{"formula": "monoclinic zirconium oxide", "sg": "P2_1/c", "case": "C_O–Si_Zr, charge +3, at a 3-fold site of O, C1 symmetry", "xc": "r²SCAN", "mean distance from C to 2 O neighbours (for the defect's C) [Å]": 1.355, "mean distance from Si to 2 O neighbours (for the defect's Si) [Å]": 1.732, "net spin moment [μB]": 1}
{"formula": "ferroelectric orthorhombic hafnium dioxide", "case": "C_O–Ti_Hf, charge +2, at a 3-fold site of O, C1 symmetry", "xc": "r²SCAN", "mean distance from C to 2 O neighbours (for the defect's C) [Å]": 1.471, "net spin moment [μB]": 0}
{"formula": "bixbyite indium sesquioxide", "case": "C_O–Ga_In, charge +2, C1 symmetry", "xc": "HSE06 at r²SCAN's lattice", "mean distance from C to 2 O neighbours (for the defect's C) [Å]": 1.267}